Calculated properties

PBEsol, with HSE06's band energies gives ordered Mg<sub>0.5</sub>Cd<sub>0.5</sub>SiAsP (space group P1) (carriers: holes) a weighted hole mobility μ(m*<sub>DOS</sub>/m<sub>e</sub>)^(3/2) of 92 cm2/V·s, a hole transport lifetime τ<sub>tr</sub> of 75 fs, an abs(S) at n<sub>h</sub> = 10¹⁸ cm⁻³ (same model) of 360 μV/K and a hole DOS effective mass from the HSE06 band structure of 0.47 m_e.